| Compound | Space group | Case | Method | Remark | Result |
|---|---|---|---|---|---|
| gold | Fm3̄m | Ge replacing Au at the coherent twin interface with (111) twin plane | PBEsol on r²SCAN geometries | not checked against measurements | segregation energy (on the site nearest the fault plane, negative if bound) -0.041 eV |
| Al3Sc | Pm-3m | Pd on Sc's site at the antiphase boundary on (111), with a shift of 1/2[1-10] | r²SCAN (VASP) | not checked against measurements; the reference site may not be converged; a lower structure may be missing | segregation energy (on the site nearest the fault plane, negative if bound) -0.720 eV; change in the fault energy per 1% of sites (of the Sc sites, estimated for a dilute random solution) -8.3 mJ/m² |
| indium monophosphide | F4̄3m | H_i at a (110) anti-phase boundary (APB), after sliding sideways from the ideal structure, charge +1 | PBEsol on r²SCAN geometries | not checked against measurements | segregation energy (on the lowest site in the fault, negative if bound) -0.341 eV |
| metallic silver | Fm3̄m | Mo_Ag at the (111) intrinsic stacking fault | PBEsol on r²SCAN geometries | not checked against measurements; this method finds another magnetic state | segregation energy (on the site nearest the fault plane, negative if bound) 0.061 eV; segregation energy (on the lowest site near the fault, negative if bound) 0.004 eV |
| GaN | P63mc | P on N's site at the I2 stacking fault on (0001), charge 0 | HSE06 on r²SCAN geometries | not checked against measurements | segregation energy (on the site nearest the fault plane, negative if bound) -0.111 eV |
| Sb in place of one Co atom 3.0 Å below the Co/Si-terminated CoSi(100) surface | - | - | BEEF-vdW on rescaled rev-vdW-DF2 geometries | the same calculation in rev-vdW-DF2 missed its lab check on pure metals; run without spin, though it may be magnetic; metastable, as a structure with a displaced host atom lies over 1 eV lower; reference state: metastable, as a structure with a displaced host atom lies over 1 eV lower | segregation energy (from the like site 4.3 Å deep, negative if this site is favored) -0.93 eV |
| columbium | Im3̄m | V replacing Nb at the coherent twin interface with (112) twin plane, after sliding sideways from the ideal structure | RPBE on r²SCAN geometries | not checked against measurements; the reference site may not be converged; this method finds another magnetic state | segregation energy (on the site nearest the fault plane, negative if bound) -0.036 eV |
| SiC | F-43m | In on Si's site at the coherent twin boundary on (111), a rotation twin, charge -1 | r2SCAN | not checked against measurements | segregation energy (on the site nearest the fault plane, negative if bound, from the side of the polar fault on which the guest's energy is lower) -0.027 eV |
| aluminium | Fm3̄m | Re_Al at the (111) intrinsic stacking fault | PBEsol on rescaled r²SCAN geometries (VASP) | not checked against measurements; the reference site may not be converged | segregation energy (on the site nearest the fault plane, negative if bound) 0.079 eV; segregation energy (on the lowest site near the fault, negative if bound) -0.096 eV |
| titanium(III) nitride | Fm3̄m | O substituting for N at the unstable stacking fault for 1/2[11̄0] slip on (110) | RPBE on r²SCAN geometries | not checked against measurements | segregation energy (on the site nearest the fault plane, negative if bound) -0.373 eV |
| Br in place of one Si atom in the top plane of the Si-terminated MnP-type RhSi(011) surface | - | axes b < a < c | BEEF-vdW on rescaled rev-vdW-DF2 geometries | the same calculation in rev-vdW-DF2 missed its lab check on pure metals; reference state: a whole plane shifted sideways, so it may depend on the slab's size | segregation energy (from the like site 4.2 Å deep, negative if this site is favored) -3.07 eV |
| indium mononitride | P6₃mc | Se solute atom at an N lattice site near the I1 SF on (0001), charge +1 | PBEsol on r²SCAN geometries | not checked against measurements | segregation energy (on the site nearest the fault plane, negative if bound, from the side of the polar fault on which the guest's energy is lower) 0.007 eV; segregation energy (on the lowest site near the fault, negative if bound, from the side of the polar fault on which the guest's energy is lower) -0.029 eV |
| Os | P63/mmc | interstitial C at the I2 stacking fault on (0001) | r2SCAN | not checked against measurements | segregation energy (on the lowest site in the fault, negative if bound) -1.998 eV |
| Ni-terminated δ-Ni₂Si(100) with Ti substituted for one Si atom 3.1 Å below the surface | - | axes b < a < c | r²SCAN+rVV10 on rescaled rev-vdW-DF2 geometries | the same calculation in rev-vdW-DF2 missed its lab check on pure metals | segregation energy (from the like site 3.5 Å deep, negative if this site is favored) -0.03 eV |
| germanium | P6₃/mmc | substitutional P on the Ge site at the I3 (T2) (0001) stacking fault, charge +1 | r²SCAN (VASP) | not checked against measurements | segregation energy (on the site nearest the fault plane, negative if bound) 0.004 eV; segregation energy (on the lowest site near the fault, negative if bound) 0.003 eV |
| aluminium nitride | P6₃mc | Bi solute atom at an N lattice site near the I1 SF on (0001), charge 0 | PBEsol on r²SCAN geometries | not checked against measurements | segregation energy (on the site nearest the fault plane, negative if bound) -0.310 eV |